DFT results

| Compound | Symmetry | Theory | Result |
|---|---|---|---|
| SrInI | P3̄m1, #164 | r²SCAN+rVV10 | transport spin polarisation Pt (negative for minority spin) 0.0 %; rms Fermi velocity 4.58 10⁵ m/s; minimum directional plasma frequency 0.12 eV; resistivity–mean free path product 93.6 10⁻¹⁶ Ω m²; ρλ along the best axis 62.6 10⁻¹⁶ Ω m²; largest plasma energy ħω_p along any direction 2.00 eV |
| Sc₃ZrC₃ | Amm2, #38 | r²SCAN+rVV10 | transport spin polarisation Pt (negative for minority spin) 24 %; rms Fermi velocity 3.48 10⁵ m/s; minimum directional plasma frequency 1.36 eV; resistivity–mean free path product 44.0 10⁻¹⁶ Ω m²; ρλ along the best axis 35.2 10⁻¹⁶ Ω m²; resistivity–mean free path product along the least favorable axis 70.9 10⁻¹⁶ Ω m² |
| Hf3Sb | I-4 | r²SCAN | transport spin polarisation Pt (negative for minority spin) 0.0 %; minimum directional plasma frequency 1.17 eV; largest plasma energy ħω_p along any direction 1.88 eV; resistivity–mean free path product 46.2 10⁻¹⁶ Ω m²; ρλ along the best axis 29.8 10⁻¹⁶ Ω m²; resistivity–mean free path product along the least favorable axis 63.6 10⁻¹⁶ Ω m² |
| LaH₄ | I4/mmm, #139 | r²SCAN+rVV10 | transport spin polarisation Pt (negative for minority spin) 0.0 %; rms Fermi velocity 5.90 10⁵ m/s; minimum directional plasma frequency 3.73 eV; resistivity–mean free path product 12.7 10⁻¹⁶ Ω m²; ρλ along the best axis 7.2 10⁻¹⁶ Ω m²; resistivity–mean free path product along the least favorable axis 20.5 10⁻¹⁶ Ω m² |
| Li₃Y₄Ir₂I₆ | Pm, #6 | r²SCAN+rVV10 | transport spin polarisation Pt (negative for minority spin) 0.0 %; rms Fermi velocity 3.43 10⁵ m/s; minimum directional plasma frequency 0.14 eV; resistivity–mean free path product 43.2 10⁻¹⁶ Ω m²; ρλ along the best axis 28.3 10⁻¹⁶ Ω m²; largest plasma energy ħω_p along any direction 2.55 eV |
| KLuZn₂Ge₂ | P3̄m1, #164 | r²SCAN | transport spin polarisation Pt (negative for minority spin) 0.0 %; minimum directional plasma frequency 0.55 eV; largest plasma energy ħω_p along any direction 2.65 eV; resistivity–mean free path product 59.6 10⁻¹⁶ Ω m²; ρλ along the best axis 42.2 10⁻¹⁶ Ω m²; resistivity–mean free path product along the least favorable axis 339.5 10⁻¹⁶ Ω m² |
| 413 MAX phase AlTi₄N₃ | - | r²SCAN | transport spin polarisation Pt (negative for minority spin) 0.0 %; minimum directional plasma frequency 1.66 eV; largest plasma energy ħω_p along any direction 1.78 eV; resistivity–mean free path product 53.9 10⁻¹⁶ Ω m²; ρλ along the best axis 51.0 10⁻¹⁶ Ω m²; resistivity–mean free path product along the least favorable axis 55.4 10⁻¹⁶ Ω m² |
| Y₃Si₃Cl₂ | C2/m, #12 | r²SCAN+rVV10 | transport spin polarisation Pt (negative for minority spin) 0.0 %; rms Fermi velocity 3.36 10⁵ m/s; minimum directional plasma frequency 0.94 eV; resistivity–mean free path product 40.0 10⁻¹⁶ Ω m²; ρλ along the best axis 21.8 10⁻¹⁶ Ω m²; resistivity–mean free path product along the least favorable axis 164.0 10⁻¹⁶ Ω m² |